Simulation summary

- Cd4CsAs3 (R-3m, rhombohedral): r2SCAN elastic shear modulus 21 GPa, Young's modulus of elasticity 52 GPa
- Ca2CdSb2 (Cmc21): r2SCAN+rVV10 elastic shear modulus 24 GPa, Young's modulus of elasticity 59 GPa
- NiZnO2 (R-3m, rhombohedral): r2SCAN+U elastic shear modulus 85 GPa, Young's modulus of elasticity 225 GPa
- TlPd2Sc (Fm-3m, cubic): r2SCAN elastic shear modulus 33 GPa, Young's modulus of elasticity 91 GPa
- Mn3Si (Pm-3n, cubic), spin polarisation off: PBE elastic shear modulus 102 GPa, Young's modulus of elasticity 270 GPa
- ZnCaGe (P63/mmc, hexagonal): r2SCAN elastic shear modulus 46.3 GPa, Young's modulus of elasticity 109 GPa
- NaCa2Pd3As3 (P-6m2): r2SCAN elastic shear modulus 27 GPa, Young's modulus of elasticity 70 GPa
- Zr2CoH5 (I4cm): PBE elastic shear modulus 67 GPa, Young's modulus of elasticity 174 GPa
- alpha-WB (I41/amd): r2SCAN elastic shear modulus 220.8 GPa, Young's modulus of elasticity 550 GPa; vs experimental value: WB (β, orthorhombic Bf CrB-type, Cmcm): Young's modulus 608 GPa
- SrHgSn (P3m1): r2SCAN elastic shear modulus 23.9 GPa, Young's modulus of elasticity 59.3 GPa
- Ag2BaSiTe4 (I222, orthorhombic): r2SCAN+rVV10 elastic shear modulus 12.8 GPa, Young's modulus of elasticity 33.9 GPa
- MoVKO6 (P-1, triclinic): r2SCAN+rVV10 elastic shear modulus 21 GPa, Young's modulus of elasticity 53 GPa
- Ni2YLaC4 (Amm2, orthorhombic): r2SCAN elastic shear modulus 94 GPa, Young's modulus of elasticity 234 GPa
- CsCl-type TlI (Pm-3m, cubic): r2SCAN+rVV10 elastic shear modulus 11 GPa, Young's modulus of elasticity 28 GPa
- GaCoTi (P-62m, hexagonal): PBE elastic shear modulus 65.3 GPa, Young's modulus of elasticity 172 GPa
- Ga2Ru (Fddd, orthorhombic): r2SCAN elastic shear modulus 100 GPa, Young's modulus of elasticity 254 GPa
- palladinite (PdO): PBE elastic shear modulus 35 GPa, Young's modulus of elasticity 99 GPa
- Ni6Zn2B (P-3m1): r2SCAN elastic shear modulus 65 GPa, Young's modulus of elasticity 174 GPa
- WC-type VN (P-6m2, hexagonal): r2SCAN elastic shear modulus 278.9 GPa, Young's modulus of elasticity 664 GPa; vs experimental value: VN (Fm-3m): shear modulus 159 GPa (isotropic average); VN (cubic, Fm-3m): Young's modulus 380 GPa (298 K)
- Cu3Si (Pm-3m, cubic): r2SCAN elastic shear modulus 67 GPa, Young's modulus of elasticity 176 GPa
- SnCuY (P63mc, hexagonal): r2SCAN elastic shear modulus 58 GPa, Young's modulus of elasticity 141 GPa
- HfVMo (Imma): r2SCAN elastic shear modulus 53 GPa, Young's modulus of elasticity 144 GPa
- CuZr2 (I4/mmm, tetragonal): PBE elastic shear modulus 47 GPa, Young's modulus of elasticity 122 GPa
- CsZn4Sb3 (P4/mmm): r2SCAN+rVV10 elastic shear modulus 14 GPa, Young's modulus of elasticity 38 GPa
- Re3SiAs6 (I4/mmm, tetragonal): r2SCAN+rVV10 elastic shear modulus 124 GPa, Young's modulus of elasticity 305 GPa
- PdSi2O6 (C2/m, monoclinic): r2SCAN+rVV10 elastic shear modulus 27 GPa, Young's modulus of elasticity 70 GPa
- Os4PrSi2 (P42/mnm, tetragonal): PBE elastic shear modulus 97.7 GPa, Young's modulus of elasticity 257 GPa
- BaMg2Au2 (I4/mmm): PBE elastic shear modulus 17 GPa, Young's modulus of elasticity 45 GPa
- ThPbBi (P4/nmm): r2SCAN+rVV10 elastic shear modulus 27 GPa, Young's modulus of elasticity 73 GPa
- NiLuGe2 (Cmcm, orthorhombic): r2SCAN elastic shear modulus 35 GPa, Young's modulus of elasticity 94 GPa
- Au2PtLa3As3 (P-6m2, hexagonal): r2SCAN elastic shear modulus 41 GPa, Young's modulus of elasticity 106 GPa
- cubic BiRb3: r2SCAN+rVV10 elastic shear modulus 7 GPa, Young's modulus of elasticity 17 GPa